Simulation summary

(110)-oriented silicon with hydrogen surface termination outside the reaction site, band of the Ge-Si stretch of SiH2 bonded to Cl and Ge (one mode per cell) at the reacting site before the step SiH2Cl* → SiH* + HCl(g) (at two bonded surface atoms (Ge-SiH2Cl and Ge-H)), cell area 1.3 nm² by r2SCAN+rVV10 → mean length of the stretching bonds 2.390 Å, Cartesian force constant between the bond's two atoms (along the bond) 8.1 eV/Å²
adsorbed HCOO on chd-precovered (1.2 nm⁻²) Ru(10-15), 1.69 nm² cell, chd: 1,3-cyclohexadiene by rev-vdW-DF2 (remark: this method missed its lab check on clean surfaces; the clean surface's cell may differ in width) → change in adsorption energy from the clean surface (positive if weaker) 0.16 eV
tetragonal P42/nmc HfO$_{2}$ co-doped with La on 3.12% of cation sites and H on 1.56% of anion sites, stress-free, Hf$_{31}$LaO$_{63}$H SQS supercell, one configuration by HSE06 on r2SCAN+rVV10 geometries (remark: not checked against measurements) → highest filled level relative to the polar Pca21 phase's (aligned at the anions) 0.10 eV, lowest empty level relative to the polar Pca21 phase's (aligned at the anions) 0.26 eV
protonolysis reaction TaH(CH$_{3}$)$_{2}$Cl$_{2}$(g) + H$_{2}$(g) → TaH$_{2}$(CH$_{3}$)Cl$_{2}$(g) + CH$_{4}$(g) by transition-state theory with Eckart tunneling on r2SCAN-D4//ωB97X-D3(BJ) (remark: the same calculation in ωB97M-V missed its lab check on rates) → log10 of the rate constant in cm³ molecule⁻¹ s⁻¹ (100 °C, high-pressure limit) -24.7, log10 of the rate constant in cm³ molecule⁻¹ s⁻¹ (200 °C, high-pressure limit) -22.1, log10 of the rate constant in cm³ molecule⁻¹ s⁻¹ (300 °C, high-pressure limit) -20.4, log10 of the rate constant in cm³ molecule⁻¹ s⁻¹ (400 °C, high-pressure limit) -19.2
MgZnSe2 [P-4m2], interstitial Pd, an ordered alloy by HSE (remark: a lower state may be missing; a further charge may be stable; a charge may not be stable; this method missed its lab check) → highest stable charge 2 e
gas-phase ion-pair formation e⁻ + Ga(OH)(Me-amd)2 → Ga(Me-amd)2⁺ + OH⁻ + e⁻, Me-amd: N,N'-dimethylacetamidinato by B2GP-PLYP-D3(BJ)//ωB97X-D3(BJ) (remark: not checked against measurements) → thermochemical threshold energy at 0 K 6.99 eV
ordered Hf$_{0.5}$Zr$_{0.5}$O$_{2}$ [P-1, #2], point defect $\mathrm{Fe_{Zr}}$, ordered phase of the alloy by r²SCAN → unpaired electrons (charge +1) 3, unpaired electrons (charge 0) 4, unpaired electrons (charge -1) 5, unpaired electrons (charge -2) 4
B/P co-doped amorphous silica (3 B and 2 P per 14 Si, Si$_{28}$B$_{6}$P$_{4}$O$_{75}$ supercell), reaction Si-O + CH3OH → Si-OCH3 + H-O of one molecule with one Si-O bond, single site chosen for a low-energy product: bond length 1.64 Å, Si under attack bound to 4 O, departing O bound to 1 P and 1 Si with a bond angle of 137° by r2SCAN+rVV10 (remark: barely checked against measurements; the glass is a bond-switching model; probably about 0.2 eV too low, to judge by coupled cluster on molecules) → transition-state energy (relative to the free gas and the empty glass) 0.65 eV, activation barrier (from the molecule's lowest state beside the bond) 1.29 eV
amorphous 1:2:1 indium-gallium-zinc oxide, O atom (bonded to 1 In, 1 Ga and 2 Zn; to 1 In, 1 Ga and 1 Zn without the defect; 3.02 Å from the defect) at an O vacancy with one H 3.9 Å away (charge -1; as H on metal; the missing O was bonded to 1 In and 2 Ga; the metals nearest to the vacant site are In at 1.4 Å, Ga at 1.7 Å, Zn at 2.2 Å, Ga at 2.8 Å and Zn at 3.6 Å) by LAK on r2SCAN geometries (remark: such values missed their lab check; a learned potential made the glass; metals trap two of the electrons, and in HSE06 such forms are almost never as stable as charge +1) → quadrupole coupling C_Q of ¹⁷O 2.12 MHz
H interstitial near the o-Hf$_{0.5}$Zr$_{0.5}$O$_{2}$(100)/a-Al$_{2}$O$_{3}$ interface, 0.9 Å into the orthorhombic Hf0.5Zr0.5O2 from interface 2, bonded to 1 O at charge +1, bonded to 1 Al + 1 Hf + 1 Zr at charge -1 by HSE (remark: one site in one model; shallow levels aren't counted) → stable charge with the Fermi level at the VBM of orthorhombic Hf0.5Zr0.5O2 1 e, stable charge with the Fermi level at the CBM of orthorhombic Hf0.5Zr0.5O2 -1 e
ordered Mg$_{0.75}$Cd$_{0.25}$Te [P-43m, #215], point defect $\mathrm{Sb_{Mg}}$, ordered phase of the alloy by r2SCAN+rVV10 with HSE06 band edges (remark: spin-orbit coupling matters here, and is left out; the host's gap may be too narrow) → transition level above valence band (+1/0) 1.72 eV, transition level below conduction band (+1/0) 1.03 eV, transition level above valence band (0/-1) 2.28 eV, transition level below conduction band (0/-1) 0.48 eV
GaAl3P4 [P-43m], Nb on Al's site, an ordered alloy by HSE (remark: a charge may not be stable) → highest stable charge 2 e
cubic zinc blende AlN with P replacing 4.17% of the anions, unstrained Al$_{48}$P$_{2}$N$_{46}$ supercell by r2SCAN+rVV10 (remark: not checked against measurements) → energy relative to the wurtzite phase 53.0 meV per formula unit
interstitial Sb in amorphous SiBCN containing 8% H, charge q = +3, E$_{F}$ − E$_{VBM}$ = E$_{g}$/2, mean of the per-cell minimum-energy sites by PBEsol on r2SCAN geometries (remark: not checked against measurements; the glass is a bond-switching model; the guest binds to a flaw of the glass in some cells; the glass settled further in some cells) → solution energy (against bulk Sb) 2.85 eV, solution energy (against a free Sb atom) -0.25 eV
CoF2(110), reaction Co(CH3)2* → Co vacancy + Co(CH3)2(g) at a top Co atom (originally bonded to 5 F), 1.25 nm² cell by HSE06-D3(BJ)//r2SCAN+rVV10 (remark: not checked against measurements) → desorption energy of the etch product 2.17 eV
the aqueous cleavage of the Si-Si bond of SiH(OH)-SiH2 in the ring SiH(OH)(SiH2)5 (a cluster model of amorphous silicon) by HF2⁻, 3 further explicit waters, etchant at 1 mol/L, associative path by ωB97M-V/C-PCM//B3LYP-D4 (remark: this method missed its lab check) → Gibbs energy of the reactant complex relative to the separated reactants (25 °C) 25.4 kJ/mol, Gibbs energy of the first transition state relative to the separated reactants (Si-F forms and 2 H transfers, 25 °C) 49.3 kJ/mol, Gibbs energy of the first intermediate relative to the separated reactants (adduct, 25 °C) 36.7 kJ/mol, Gibbs energy of the second transition state relative to the separated reactants (Si-Si breaks, 25 °C) 51.4 kJ/mol, Gibbs energy of the second intermediate relative to the separated reactants (with the bond broken and a new group on the center, 25 °C) 46.5 kJ/mol, Gibbs energy of the third transition state relative to the separated reactants (3 H transfers, 25 °C) 51.4 kJ/mol